Simulation summary

Task: estimate the r²SCAN with half a core hole result for an O atom (neighbours Ga at 1.84 Å (which has 4 O), In at 2.10 Å (5 O), In at 2.13 Å (6 O)) in a-InGaZnO₄ (cooling rate 270 K/ps) (quenched sample no. 8, free of defects, convolved with a 1 eV broadening function, energies calibrated on the observed peak of ZnO) (remark: such values missed their lab check; a learned potential made the glass).
Answer: rising-edge energy at 0.25 Mb in the O K-edge absorption spectrum 531.57 eV, centre of gravity of the oxygen K-edge X-ray absorption spectrum over 528–548 eV 538.75 eV, X-ray absorption peak energy E_p (O K edge, 1st of 2 peaks) 534.1 eV and energy of the 2nd of 2 peaks in the O K-edge XANES 539.9 eV